Simulation summary

Compound & Symmetry & Theory & Energy of formation [eV per atom] \\
\hline
Ba3Ca2Bi3 & P63/mcm & r2SCAN+rVV10 & -1.06 \\
SrRh2Zn2B & P4/mmm & DFT (r2SCAN) & -0.52 \\
BaAg₂IrF₈ (barium silver iridium fluoride) & P2/m & DFT (r2SCAN) & -2.14 \\
Y₃MnO₇ (yttrium manganese oxide) & C222₁ & r2SCAN+U & -3.18 \\